r²SCAN+U gives perovskite CrCaO3 an energy of formation of -2.64 eV per atom. DFT-PBE predicts that RbAuF4 (I4/mcm) has an energy of formation of -1.80 eV per atom. DFT-r2SCAN gives RhTcHf2 (Fm-3m, No. 225) an energy of formation of -0.84 eV per atom. r²SCAN+D4 predicts that As2O3 (C2) has an energy of formation of -1.27 eV per atom. In experiments on As2O3 (phase not stated), the formation enthalpy is -157 kcal/mol (298 K). DFT-r2SCAN predicts that AlSc2 (I4/mcm, No. 140) has an energy of formation of -0.26 eV per atom. r²SCAN+rVV10 gives AlCrO4H2 (P3m1, No. 156) an energy of formation of -2.23 eV per atom. DFT-PBE gives Au5KRb4 (I4/m, No. 87) an energy of formation of -0.25 eV per atom. DFT-r2SCAN gives η-Ni2Nb3Si an energy of formation of -0.42 eV per atom.